{"compound": "tetragonal Sc₅Ni₂Ge", "space_group": "I4/mcm", "method": "DFT (r2SCAN)", "formation energy per atom [eV/atom]": -0.5}
{"compound": "monoclinic AgCuF₃", "space_group": "C2/m", "method": "DFT (r2SCAN)", "theoretical smallest valence-to-conduction band separation at the same k-point [eV]": 1.45}
{"compound": "LaIn2", "space_group": "Fd-3m", "method": "DFT (r2SCAN)", "ε2^inter(3 eV)": 22, "ε2^inter(5 eV)": 6.0}
{"compound": "TlPb2LaSe4", "space_group": "P2/m", "method": "r²SCAN+rVV10", "theoretical band gap [eV]": 1.0}
{"compound": "Ir2PdZn6", "space_group": "P-31m", "method": "DFT (r2SCAN)", "ρλ along the worst axis [×10⁻¹⁶ Ω m²]": 15.1}
{"compound": "YNi4Zn8", "space_group": "I4/mmm", "method": "DFT (r2SCAN)", "theoretical band gap [eV]": 0.0}
{"compound": "monoclinic C₉H₈Cl₂O", "space_group": "P2₁/c", "method": "r²SCAN+rVV10", "electric field gradient Vzz at O [×10²¹ V/m²]": -17.5, "EFG asymmetry parameter η at the O site": 0.23, "modulus of the oxygen nuclear quadrupole coupling e²Qq/h [MHz]": 10.9, "highest nuclear quadrupole resonance frequency of oxygen [MHz]": 3.22}
{"compound": "cubic NbCoCuGa", "space_group": "F4̄3m", "method": "DFT (r2SCAN)", "net magnetic moment μ [μ_B/atom]": 0.0}
{"compound": "orthorhombic CaPdGa", "space_group": "Pnma", "method": "DFT (r2SCAN)", "bulk modulus K [GPa]": 72}
{"compound": "La2MgPt4Si3", "space_group": "P-4m2", "method": "DFT (r2SCAN)", "450 nm reflectance [%]": 43, "550 nm reflectance [%]": 43, "633 nm reflectance [%]": 48, "650 nm reflectance [%]": 48}
{"compound": "triclinic Na₆RhF₁₂", "space_group": "P1̄", "method": "r²SCAN shifted to the HSE06 gap", "photon energy at which the direct absorption coefficient reaches 10 μm⁻¹ [eV]": 0.79, "maximum theoretical PV efficiency for a 0.5-micrometer-thick absorber (direct absorption only) [%]": 21.5}
{"compound": "orthorhombic K₂ThTe₃O₁₂", "space_group": "Pnma", "method": "DFT (r2SCAN)", "electric field gradient Vzz at Th [×10²¹ V/m²]": -16.1, "EFG asymmetry parameter η at the Th site": 0.62, "modulus of the thorium nuclear quadrupole coupling e²Qq/h [MHz]": 1214, "highest nuclear quadrupole resonance frequency of thorium [MHz]": 342}
{"compound": "monoclinic Fe₃Pd₄", "space_group": "C2/m", "method": "DFT (r2SCAN)", "11 component of the elastic stiffness tensor in Voigt notation [GPa]": 247, "12 component of the elastic stiffness tensor in Voigt notation [GPa]": 146, "13 component of the elastic stiffness tensor in Voigt notation [GPa]": 126, "22 component of the elastic stiffness tensor in Voigt notation [GPa]": 220, "23 component of the elastic stiffness tensor in Voigt notation [GPa]": 175, "33 component of the elastic stiffness tensor in Voigt notation [GPa]": 223}
{"compound": "hexagonal Ca₂Ga", "space_group": "P6̄2m", "method": "DFT (r2SCAN)", "L* value": 85, "CIELAB a*": -1, "b* value": 18, "chroma C*": 18}
{"compound": "cubic ye'elimite (C4A3$)", "method": "DFT (r2SCAN)", "modulus of the aluminum nuclear quadrupole coupling e²Qq/h [MHz]": 5.72, "highest nuclear quadrupole resonance frequency of aluminum [MHz]": 1.72, "electric field gradient Vzz at S [×10²¹ V/m²]": 0.00}
{"compound": "PaTi6Sn4", "space_group": "R-3m", "method": "DFT (r2SCAN)", "Pa 6d contribution to N(EF) in states per eV per Pa atom": 0.33, "Pa 5f contribution to N(EF) in states per eV per Pa atom": 0.94, "Ti 3d contribution to N(EF) in states per eV per Ti atom": 0.80, "Sn 5s contribution to N(EF) in states per eV per Sn atom": 0.008, "Sn 5p contribution to N(EF) in states per eV per Sn atom": 0.088}